{"compound": "monoclinic zirconia", "system": "substitutional F on the O site paired with substitutional N on the O site, charge -1, spin 1/2, on the O site with 4 Zr at a mean 2.21 Å and the O site with 3 Zr at a mean 2.09 Å, about C1 symmetry, nucleus: Zr with 6 O at 2.10 to 2.30 Å and 1 F at 2.18 Å, with the most spin", "method": "HSE06", "remark": "hardly checked against measurements for such a metal; the orbital term is left out, and may be large; the isotropic part lacks core polarization", "⁹¹Zr anisotropic hyperfine coupling constant b (A∥ = a + 2b) [MHz]": -10.7}